Simulation summary

Within perturbation theory (r2SCAN), Zn3In2Te6 (space group R3) is found to have an electronic permittivity, as AMSET was given it of 8.4.